With r2SCAN-D4/SMD//B3LYP-D4, we obtain for Ti–O bond cleavage in Ti(OH)$_3$-OTi(OH)$_3$ (a cluster model of TiO$_2$) by H$_2$SO$_4$ in aqueous solution (3 extra explicit H2O, [preassociated etchant] = 1 M, via initial coordination of the entering group to the metal) (remark: this method missed its lab check; the change with temperature is unreliable; the metal has fewer neighbors than in many solids, so may react far more easily than its film; the metal may hold too few waters; ωB97M-V's barriers on metals are below measured ones; forms with a further bridge, which can be much lower, were left out) a log10 of the Eyring rate constant per bond (s⁻¹) at 80 °C and 1 M preassociated etchant of 7.2 and a log10 of the Eyring rate constant per bond (s⁻¹) at 160 °C and 1 M preassociated etchant of 8.0.